Simulation summary

crystal; symmetry; system; functional; cell volume per atom [Å^3/atom]
Pb3SnS4; R-3m; biaxially strained by +2.4% in the (0001) plane; vdW-DF-cx; 26